First-principles data

Calculations on oxygen interstitial in a-InGaZnO4 (site with a peroxide configuration at q = 0, O–Ga = 1.91 Å and O–In = 2.13 Å on one O, O–In = 2.19 and 2.33 Å on the other) with HISS (remark: a learned potential made the glass; not checked against measurements, and a related check on crystals missed; a single hole may be bound too weakly; one site in one model; includes a lasting rearrangement of the glass) yield an effective correlation energy U of -0.89 eV.